Simulation summary

crystal & symmetry & system & theory & result & lab value \\
\hline
PbBaSe₂ & P6₃/mmc & - & HSE12+SOC & computed lowest direct band-gap energy E_dir 1.807 eV; mh* (harmonic average over directions) 0.497 m₀; Hill shear modulus 23.08 GPa; E_VRH 58.88 GPa; C11 65.86 GPa; C12 29.48 GPa & - \\
ZrSrSi₂O₇ & Cmcm & - & HSE06 & computed lowest direct band-gap energy E_dir 6.508 eV & - \\
Ga2AlAs3 & I-4m2 & at 1.5 GPa & PBEsol & computed lowest direct band-gap energy E_dir 0.969 eV & - \\
Al₃InAsSb₃ & R3m & - & HSE06 & computed lowest direct band-gap energy E_dir 0.399 eV; mh* (harmonic average over directions) 0.176 m₀; Hill shear modulus 31.38 GPa; E_VRH 79.25 GPa; C11 101.2 GPa; C12 33.72 GPa & - \\
KCsS₂ & Imm2 & with the lattice vectors of CsRbS₂ & HSE06 & computed lowest direct band-gap energy E_dir 2.984 eV & - \\
NaGeAs & P6₃mc & - & B3PW91 & computed lowest direct band-gap energy E_dir 1.565 eV & - \\
Mg₅OSe₄ & Immm & - & HSE06 & computed lowest direct band-gap energy E_dir 2.318 eV & - \\
Li₂SrGeS₂Se₂ & C2 & ε_biax = -2% in the (001) plane & HSE06 & computed lowest direct band-gap energy E_dir 2.626 eV & - \\
ZnMgS₂ & Pna2₁ & +1% (001) biaxial strain, out-of-plane dimension fixed & HISS & computed lowest direct band-gap energy E_dir 4.448 eV & - \\
Ga3B4P7 & I-4m2 & -2% biaxial strain in the (100) plane & HSE06 & computed lowest direct band-gap energy E_dir 0.693 eV; strain energy 12.07 meV atom⁻¹; direction-averaged in-plane stress σip (positive for tension) -6.594 GPa & - \\
Cd₂BaCs₂Se₄ & C2/m & +2.4% axial strain in the [100] direction & LDA & computed lowest direct band-gap energy E_dir 1.204 eV & - \\
HgMgS₂ & R3̄m & - & LDA & computed lowest direct band-gap energy E_dir 1.818 eV & - \\
InScO3 & P63/mmc & - & HSE06 & computed lowest direct band-gap energy E_dir 3.946 eV & - \\
CsYSe2 & R3m & on the lattice of CsScSe2 & DSH & computed lowest direct band-gap energy E_dir 3.588 eV & - \\
Ga5P3Sb2 & R3m & - & PBEsol0 & computed lowest direct band-gap energy E_dir 0.931 eV & - \\
MgKSb & P4/nmm & - & LDA & computed lowest direct band-gap energy E_dir 1.300 eV & - \\
Zn₂Cd₄Se₅Te & P3m1 & at a pressure of 0.5 GPa & r²SCAN0 & computed lowest direct band-gap energy E_dir 1.686 eV & - \\
SrTiF₆ (strontium hexafluorotitanate) & R3̄ & - & HSE06 & computed lowest direct band-gap energy E_dir 7.139 eV & - \\
GaNaFr₂F₆ & Fm3̄m & - & RS-DDH+SOC & computed lowest direct band-gap energy E_dir 9.329 eV & - \\
MgTiN2 & Pmmn & - & DD-RSH-CAM & computed lowest direct band-gap energy E_dir 1.725 eV & - \\
Ra4SrO5 & I4/m & on the lattice of Ba4SrO5 & HSE06 & computed lowest direct band-gap energy E_dir 3.090 eV & - \\
LaRa₂SbO₆ & R3̄ & -0.75% axial strain in the [112̄0] direction & r²SCAN & computed lowest direct band-gap energy E_dir 4.646 eV & - \\
SnHfS₄ & P3m1 & ε_biax = +0.75% in the (0001) plane & mBEEF & computed lowest direct band-gap energy E_dir 2.248 eV & - \\
wurtzite magnesium selenide & - & ε = +1.5% along [112̄0], all other strain components zero & DD-PBE0 & computed lowest direct band-gap energy E_dir 3.967 eV & unstrained MgSe (zinc blende, F-43m): band gap = 4.05 eV (300 K) \\